| Compound | Space group | System | Theory | Remark | Result |
|---|---|---|---|---|---|
| hexagonal GaN | - | substitutional beryllium on the gallium site complexed with substitutional beryllium on the gallium site (Be_Ga–Be_Ga), charge -1, spin 1/2, about Cs symmetry, nucleus: N with 4 Ga at 1.94 to 1.96 Å, 3.0 Å from the atom with the most spin, mean of 2 alike | HSE | - | ¹⁴N principal hyperfine coupling constant (smallest in magnitude) 1.89 MHz; intermediate-magnitude principal value of the ¹⁴N hyperfine tensor 1.92 MHz; A(¹⁴N) principal value (largest in magnitude) 7.28 MHz; part of the ¹⁴N hyperfine constant a_iso due to core-electron spin polarization -1.66 MHz |
| amorphous indium-gallium oxide (3:1 In:Ga) | - | O atom (bonded to 3 In; to 4 In without the defect; 1.56 Å from the defect) at interstitial H (charge -1; as a hydroxyl; nearest metals In at 2.5 Å, In at 2.5 Å, In at 2.6 Å, In at 2.8 Å and In at 3.2 Å) | r²SCAN | not checked against measurements; a learned potential made the glass; metals trap two of the electrons, and in HSE06 such forms are almost never as stable as charge +1; includes a lasting rearrangement of the glass; without the cell's charged background, about 0.2 eV higher per unit of positive charge; with the core hole its sign may differ | initial-state chemical shift of the O 1s binding energy from its mean in the defect-free film -0.56 eV; change in the atom's initial-state O 1s binding energy on introducing the defect -0.48 eV |
| an O vacancy with added 2 H near the interface of amorphous HfO2 on amorphous InGaZnO4 | - | 2.0 Å into the amorphous InGaZnO4 from interface 2 | HSE | one site in one model; one charge is only metastable; the glass itself may hold the carrier; the passivant doesn't stay bonded at the defect; this method missed its lab check | +4/+3 trap level above the valence band edge of amorphous InGaZnO4 3.18 eV; +4/+2 trap level above the valence band edge of amorphous InGaZnO4 2.71 eV |
| oxygen diffusion toward the stepped Ir(211) surface from below | - | most weakly bound atom of a 5.5 atoms/nm² O adlayer (4 per cell), the rest remaining adsorbed, from its most stable site at a depth of 2.15–4.3 Å to its most stable subsurface site within 2.15 Å of the surface | BEEF-vdW + harmonic transition-state theory on rescaled rev-vdW-DF2 geometries and vibrations | not checked against measurements | rate constant at 200 °C expressed as log₁₀(k/s⁻¹) -7.0; rate constant at 300 °C expressed as log₁₀(k/s⁻¹) -3.5; rate constant at 400 °C expressed as log₁₀(k/s⁻¹) -1.0 |
| hydrogen-terminated silicon (110) with one Si-H bond per top-layer atom | - | etch step (*Si)(*SiH)2SiI + I2(g) → (*Si)(*SiH)SiI2 + *SiHI (I2 breaking the Si-Si chain bond), simulation cell of 1.25 nm² | HSE06-D3(BJ)//r2SCAN+rVV10 | r2SCAN+rVV10 missed its lab check on barriers; a lower path may exist | activation energy from the adsorbed state 2.26 eV; relative TS energy (separated reactants = 0) 1.71 eV; reverse barrier 0.62 eV |
| loss of one H atom from adsorbed CHCCHCC to the Al/Ru-terminated RuAl(110) surface, leaving CHCCCC* and H* | - | - | RPBE//rev-vdW-DF2 | not checked against measurements | reaction energy for separately adsorbed reactants and products 0.74 eV |
| SiC | P63mc | Be on Si's site at the Si core of the basal 90° Shockley partial, 4H polytype, Burgers vector 1/3⟨1-100⟩, line along ⟨11-20⟩, glide plane (0001), core structure: glide set, with the double-period reconstruction, one defect per 12.3 Å of line | r²SCAN | not checked against measurements | core-site defect level (+1/0) above bulk Ev 0.56 eV; core-site defect level (0/-1) above bulk Ev 1.84 eV; core-site defect level (-1/-2) above bulk Ev 2.34 eV; 0/-1 charge-state transition energy in the bulk crystal, away from the dislocation, referenced to the bulk valence band edge 0.14 eV; -1/-2 charge-state transition energy in the bulk crystal, away from the dislocation, referenced to the bulk valence band edge 0.81 eV |
| the gas-phase ligand exchange Ga(C2H5)3 + Ga(CH3)3 → Ga(C2H5)2(CH3) + Ga(C2H5)(CH3)2 | - | - | PW6B95-D3(BJ)//ωB97X-D3(BJ) | not checked against measurements | molar reaction enthalpy ΔrH at T = 298 K -0.5 kJ mol⁻¹ |
| gaseous Ge(allyl)2 | - | name: bis(allyl)germanium | binary-encounter-Bethe (BEB) theory on G0W0 levels//ωB97X-D3(BJ) | not checked against measurements | electron-impact ionisation rate coefficient for Maxwellian electrons at kT = 2 eV 1e-15 m³/s; electron-impact ionisation rate coefficient for Maxwellian electrons at kT = 3 eV 6.6e-15 m³/s; electron-impact ionisation rate coefficient for Maxwellian electrons at kT = 5 eV 3.6e-14 m³/s; electron-impact ionisation rate coefficient for Maxwellian electrons at kT = 10 eV 1.6e-13 m³/s |
| F/Al(100) at a coverage of 12.6 atoms/nm² | - | recoil ejection of F from the surface, PKA: outermost F with 2 F–Al bonds to the surface, E_PKA = 9.717 eV, direction: outward normal, cell: 1.27 nm², temperature: 0 K, one trajectory | r2SCAN molecular dynamics | the fragment may still share charge with the slab where its flight was stopped | height of the F atom above its initial position at 5.56 fs 0.54 Å; height of the F atom above its initial position at 11.84 fs 1.07 Å; height of the F atom above its initial position at 17.94 fs 1.51 Å; height of the F atom above its initial position at 26.51 fs 2.05 Å; height of the F atom above its initial position at 36.59 fs 2.58 Å; height of the F atom above its initial position at 46.11 fs 3.02 Å |
| reaction Al(C2H5)2(EtCp)* → Al(C2H5)(EtCp)* + C2H5* on Al-terminated NiAl(100) | - | - | r2SCAN+rVV10//rev-vdW-DF2 | the same calculation in rev-vdW-DF2 missed its lab check | transition-state energy relative to the gas-phase reactant -2.46 eV |
| adsorbate-free Ta (110) facet | - | Ga atom (in CH3Ga; bonded to C, and to 3 Ta of the surface) of reacted GaMe3 (split into CH3Ga (on Ta) and 2 × CH3 (on Ta)), adsorption density 0.81 nm⁻² | r2SCAN on r2SCAN+rVV10 geometries | other products may be lower | Ga Bader charge (ground state) 0.07 e; final-state Bader charge of Ga, including the core-hole charge -0.21 e; ΔN_Bader of the adsorbate (core-hole state minus ground state, overestimates charge transfer) 1.22 |
| alpha-cristobalite SiO2 (101) surface carrying 4.9 × 10¹⁴ single silanols/cm² | - | band of the O-H stretch of weakly hydrogen-bonded OH bonded to Si (the lower in wavenumber of 2 such; 2 modes per cell) at the reacting site before the step O-H* + SiMe3Cl → O-SiMe2Cl* + CH4, in-plane cell area of 1.6 nm² | GGA-PBEsol | - | mean length of the bonds involved in the stretch 0.985 Å |
| rutile SnO2 | P42/mnm, No. 136 | substitutional aluminum on the tin site complexed with substitutional aluminum on the tin site (Al_Sn–Al_Sn), most stable geometry for each charge state | HSE | the supercell may bias an open shell's anisotropy; not checked against measurements | lowest principal value of the defect elastic dipole, q = -1, Fermi energy at the valence-band maximum (expansion positive) -26.3 eV; elastic dipole P_mid (intermediate eigenvalue, positive for outward expansion of the crystal), charge -1, EF = VBM -21.5 eV; highest elastic dipole principal value for the defect with charge -1, Fermi level at the top of the valence band (expansion positive) -11.3 eV |
| the first intermediate in the aqueous cleavage of the Sn-O bond of Sn(CH3)(OH)2-OSn(OH)2CH3 (a cluster model of a tin-oxo resist) by HF2⁻ | - | 3 further explicit waters, etchant at 1 mol/L, a path on which the metal first binds the new group; at this point: with the bond whole and a new group other than water on the metal | B3LYP-D4/C-PCM | - | tin–oxygen separation along the bond to the leaving group 2.225 Å; angle subtended at the central atom by the added group and the leaving group 171 ° |
| gas-phase insertion Al(CH3CH(CH3)O)(CH3)2 + GeH2 → Al(CH3CH(CH3)O)(GeH2CH3)(CH3) | - | - | PW6B95-D3(BJ)//ωB97X-D3(BJ) | - | molar reaction enthalpy ΔrH at T = 298 K -163.2 kJ mol⁻¹ |
| HfO2 | Pca21, No. 29 | substitutional titanium on the hafnium site (Ti_Hf), charge +2, spin 1, about C1 symmetry, nucleus: O with 3 Hf at 2.02 to 2.22 Å, 2.66 Å from the atom with the most spin | HSE | a lower, rearranged state exists; the electron may be partly the host's own | oxygen-17 hyperfine interaction tensor eigenvalue closest to zero 0.55 MHz; ¹⁷O principal hyperfine coupling constant (middle by magnitude) -0.91 MHz; ¹⁷O principal hyperfine coupling constant (largest in magnitude) -14.2 MHz; core spin-polarisation contribution to A_iso(¹⁷O) 4.34 MHz |
| ordered Mg0.5Zn0.5O | Pmc21, No. 26 | substitutional gadolinium on the magnesium site (Gd_Mg), chemically ordered alloy, growth conditions giving the lowest formation energy, Δμ(Gd) = -4.45 eV, Δμ(Mg) = -2.66 eV with respect to elemental Gd and Mg | r2SCAN with HSE06 band edges | the host itself is unstable; the chemical potentials are unsure; the guest's 4f shell is frozen; not checked against measurements | charge-state +1 formation energy (EF at the VB maximum) -2.16 eV; formation energy for EF in the middle of the band gap -0.22 eV |
| NiSi | Pnma, No. 62 | randomly distributed Al_Si substitutional defects, 3.1 defects per 100 lattice sites, i.e. 6% of the Si sublattice | GGA-PBEsol | - | smallest nearest-neighbour separation between aluminum atoms 2.73 Å; d_min(Al–Si) 2.63 Å; d_min(Al–Ni) 2.34 Å; smallest nearest-neighbour separation between silicon atoms 2.58 Å; d_min(Si–Ni) 2.23 Å; smallest nearest-neighbour separation between nickel atoms 2.57 Å |
| hexagonal La2O3 | P-3m1 | Ni on La's site, charge +1, spin 2, about Cs symmetry, nucleus: O with 1 Ni at 1.87 Å and 3 La at 2.52 to 2.62 Å, 1.87 Å from the atom with the most spin | HSE | a lower, rearranged state exists | a_iso(¹⁷O) -11.9 MHz; anisotropic part b of the ¹⁷O hyperfine interaction (A∥ = a_iso + 2b) 4.13 MHz; quadrupolar coupling constant χ of oxygen-17 -3.64 MHz; EFG asymmetry parameter η 0.43; Voronoi atomic spin population ρ 0.229 electrons; l = 0 projected spin population in the atom's PAW sphere 0.007 electrons |
| bare (110)-oriented W | - | band of the antisymmetric deformation of CH3 bonded to Si (2 modes per cell) at the reacting site after the step SiMe3(NMe2) → SiMe3* + NMe2*, in-plane cell area of 1.1 nm² | r2SCAN+rVV10 | such values missed their lab check in r2SCAN+rVV10; the product may have lower forms | min. harmonic freq. in the band 1425 cm⁻¹; position of the band's highest-lying mode in the harmonic approximation 1437 cm⁻¹ |
| hafnon (HfSiO4) | - | substitutional titanium on the hafnium site (Ti_Hf), charge +1, spin 1/2, about C1 symmetry, nucleus: O with 1 Si at 1.61 Å, 1 Hf at 2.21 Å and 1 Ti at 2.23 Å, 2.5 Å from the atom with the most spin | HSE | - | oxygen-17 hyperfine interaction tensor eigenvalue closest to zero 3.55 MHz; ¹⁷O principal hyperfine coupling constant (middle by magnitude) 3.66 MHz; ¹⁷O principal hyperfine coupling constant (largest in magnitude) -23.9 MHz; core spin-polarisation contribution to A_iso(¹⁷O) 7.53 MHz |
| amorphous indium gallium zinc oxide with an atomic ratio of In:Ga:Zn = 3:2:1 | - | O atom (of those within 4 Å) whose 1s level changes most at interstitial H (charge -1) | LAK on r2SCAN geometries | such values missed their lab check; a learned potential made the glass; some sites aren't minima in HSE06; some sites include a lasting rearrangement of the glass; most sites probably have a lower form | ¹⁷O C_Q magnitude (mean of the 6 sites with 3 In and 1 Zn neighbors) 2.05 MHz |
| amorphous gallium-zinc oxide (5:1 Ga:Zn) | - | O atom (bonded to 3 Ga; 3.42 Å from the defect) at an O vacancy (charge +2; the missing O was bonded to 3 Ga; nearest metals Ga at 1.6 Å, Ga at 2.2 Å, Ga at 2.6 Å, Ga at 3.3 Å and Ga at 3.4 Å) | r²SCAN | not checked against measurements; a learned potential made the glass; includes a lasting rearrangement of the glass; without the cell's charged background, about 0.2 eV higher per unit of positive charge; with the core hole its sign may differ | initial-state chemical shift of the O 1s binding energy from its mean in the defect-free film -0.40 eV; change in the atom's initial-state O 1s binding energy on introducing the defect -0.17 eV |
| H interstitial in an amorphous In-Y mixed oxide (In:Y = 5:1 by moles of metal) | - | mean of the values at the individual sites | HISS | a learned potential made the glass; not checked against measurements; in r2SCAN it would probably ionise first at some sites | lowest Em for one H jump from metal to metal, charge -1 0.85 eV |
| Bi on Ni's site in amorphous Ni50Ta50 | - | mean over sites | r²SCAN | this method missed its lab check; a learned potential made the glass; some hops end in hardly any well; only 1 site gave a value; sites were chosen for an easy hop of the host's atom | Ea(vacancy hop) − Ea(Ni self-hop), from barrier difference minus vacancy binding -0.11 eV |
| ordered Hf0.5Zr0.5O2 | Pc, No. 7 | substitutional yttrium on the hafnium site complexed with a hydrogen interstitial defect (Y_Hf–H_i), ferroelectric orthorhombic phase with alternating (001) planes of Hf and Zr, q = -2 | r²SCAN | such values missed their lab check | O 1s XPS binding energy shift from the pristine host (initial-state approximation, one atom 1.9 Å away from the defect center) -0.40 eV; O 1s XPS binding energy shift from the pristine host (initial-state approximation, one atom 2.0 Å away from the defect center) -0.50 eV; O 1s XPS binding energy shift from the pristine host (initial-state approximation, one atom 2.3 Å away from the defect center) -0.38 eV; O 1s XPS binding energy shift from the pristine host (initial-state approximation, one atom 2.5 Å away from the defect center) -0.05 eV; O 1s XPS binding energy shift from the pristine host (initial-state approximation, one atom 2.8 Å away from the defect center) -0.46 eV; O 1s XPS binding energy shift from the pristine host (initial-state approximation, one atom 3.1 Å away from the defect center) -0.16 eV |
| MgSiO3 in non-crystalline form | - | reaction Si-O + HBr → Si-Br + H-O of one molecule with one Si-O bond, for one 1.64 Å Si–O bond chosen for a low-energy transition state, attacked Si bonded to 4 O, leaving O bonded to 2 Si and 1 Mg at 124° and 130° to that bond | r2SCAN+rVV10 | this method missed its lab check on reaction energies; a learned potential made the glass; other bonds change too; the search is unsure in glasses with a metal | product-state energy with the free molecule plus empty glass as the zero of energy (negative = more stable) 1.80 eV |
| single Co adatom on Ru(0001) with Ga in a quarter of its top layer | - | - | r2SCAN+rVV10 | this method missed its lab check on metal adatoms; the slab's magnetism may be an artefact; the added element's arrangement is assumed | adatom adsorption energy, E_ads = E(slab+atom) − E(slab) − E(atom) -3.729 eV |
| an O vacancy near the interface of amorphous Al2O3 on monolayer MoS2 | - | 3.8 Å into the amorphous Al2O3 from interface 2, at a site bonded to 3 Al | TASK | one site in one model; one charge is only metastable; not converged with the cell's size; the same calculation in HSE06 missed its lab check | defect level (+1/0) above the valence band edge of monolayer MoS2 2.40 eV |
| β-Si3N4(0001) with 6.0 Cl and 6.0 NH per nm² | - | etch step (*N)2(*NH)SiCl + HF(g) + HF(g) → (*N)(*NH)SiClF + *NH + HF(g) (HF breaking the Si-N back bond (to *N), with a second HF as the proton's relay), 1.50 nm² cell | r2SCAN+rVV10 | this method missed its lab check on barriers; a higher saddle may lie on the way; the saddle covers only a later part of the step; the saddle covers only part of the step | transition-state energy relative to the adsorbed products 1.38 eV |
| bare wurtzite ZnO(10-10) | - | reaction AlMe3 → AlMe2* + Me* (dissociative adsorption), 1.34 nm² cell | transition-state theory on r2SCAN+rVV10 | this method missed its lab check on barriers | common logarithm of the rate constant in s⁻¹ for the adsorbed reactant to cross the barrier at 100 °C -4.8; common logarithm of the rate constant in s⁻¹ for the adsorbed reactant to cross the barrier at 200 °C -1.0; common logarithm of the rate constant in s⁻¹ for the adsorbed reactant to cross the barrier at 300 °C 1.5; common logarithm of the rate constant in s⁻¹ for the adsorbed reactant to cross the barrier at 400 °C 3.2 |